First-principles data

Formula, Symmetry, System, Method, Remark, net spin magnetic moment per cell [μB], Largest single-site spin moment (m_max) [μB]
1T-PtSe2, P-3m1, "Re substituting for Pt, 1 in 9", DFT-HSE06, -, 2.979, 2.083
LaFBrI, "R3m, No. 160", "S(I) center, substituted fraction x = 1/7", rVV10, "doubtful: the moment doesn't fit the electron count, so bands are partly filled on this k-mesh", 0.531, 0.246